Simulation summary

A two-dimensional crystal of VCdI4 (C2/m) (thickness of 2 layers) was studied in rVV10, where its energy of cleavage equals 0.29 J/m2.
Within rVV10, a sheet of Hf3Ta2S2Se8 (Cm) (1 layer) is found to have an energy of cleavage of 0.42 J/m2.
Within r2SCAN+D3(BJ), a two-dimensional crystal of SiP (silicon phosphide) (R3m) (thickness 1 layer) is found to have an energy of cleavage of 0.31 J/m2.
A two-dimensional crystal of KSnFI2 (P2_1/m) (thickness 1 layer) was studied in rVV10, where its energy of cleavage equals 0.32 J/m2.